| crystal | system | method | magnitude of ν_imag [cm^-1] | q_Hirshfeld (first reactant fragment) [e] |
|---|---|---|---|---|
| transition state of the gas-phase reaction MoOF4 + Si(OH)(NH2)3 → MoO(OSi(NH2)3)F3 + HF | singlet path; second reactant: a molecular model of a silanol on nitride; surface modeled: silicon nitride | ωB97X-D3(BJ) | 764 | -0.10 |